Computed values

crystal	space group	functional	result
rhombohedral NaCa3PtO6	R-3c	r²SCAN	plasma frequency 1.02 eV; rms Fermi velocity 1.34 ×10⁵ m/s; resistivity times mean free path 69.0 ×10⁻¹⁶ Ω m²; lowest plasma frequency 0.91 eV; highest plasma frequency 1.07 eV; resistivity times mean free path along best axis 61.4 ×10⁻¹⁶ Ω m²
triclinic C19H15N3	P-1	r²SCAN+rVV10	mean Bader charge (C) 0.11 e; mean Bader charge (H) 0.06 e; mean Bader charge (N) -0.99 e
tetragonal K2BaNp2S7	I4/mmm	r²SCAN+rVV10	mean Bader basin volume (K) 23.2 Å³; mean Bader basin volume (Ba) 28.0 Å³; mean Bader basin volume (Np) 17.7 Å³; mean Bader basin volume (S) 33.1 Å³
L10 PdZn	-	r²SCAN	interband ε2 (3 eV) 8.1; interband ε2 (5 eV) 7.1